Simulation summary

Task: estimate the transition-state theory on ωB97M-V//r²SCAN+rVV10 result for the reaction [C2H3O2]* + Ru(EtCp)2 → EtCp* + [C2H3O2]Ru(EtCp) (Ru(EtCp)2 = bis(ethylcyclopentadienyl)ruthenium) at a full inhibitor layer of acetic acid (bound by AcOH + NH2* → C2H3O2* + NH3; 4.3 per nm²) on NH₂/NH-terminated amorphous Si₃N₄ (4.3 NH₂/nm², 4.3 NH/nm²) (lateral cell area 1.16 nm², under 10 Pa of gas) (remark: not checked against measurements; from a constrained structure, not a true saddle; its edge-sharing tetrahedra may be unusually reactive; one patch of a glass that a learned potential made; the final products' energy is unknown; the slab has a lower form; with estimated vibrations).
Answer: log10 of the net rate per site in s⁻¹, ignoring competing reactions (150 °C) -61.4, log10 of the net rate per site in s⁻¹, ignoring competing reactions (250 °C) -49.9 and log10 of the net rate per site in s⁻¹, ignoring competing reactions (350 °C) -42.1

Q: What does transition-state theory on optB88-vdW//r²SCAN+rVV10 give for the reaction MoCl5 → MoCl4* + Cl* at a full inhibitor layer of acetic acid (bound by AcOH + OH* → C2H3O2* + H2O; 6.7 per nm²), less one molecule per cell, on amorphous HfO2 with 6.7 OH per nm² (1.19 nm² cell, gas at 10 Pa) (remark: not checked against measurements; a higher saddle may lie on the way; an unconfirmed saddle; one patch of a glass that a learned potential made; other bonds change too; the product can fall back, so it assumes a further step that takes 1 s; with estimated vibrations)?
A: The log10 of the net rate per site in s⁻¹, ignoring competing reactions (250 °C) is -23.3, the log10 of the net rate per site in s⁻¹, ignoring competing reactions (400 °C) is -18.6 and the log10 of the net rate per site in s⁻¹, ignoring competing reactions (550 °C) is -16.7.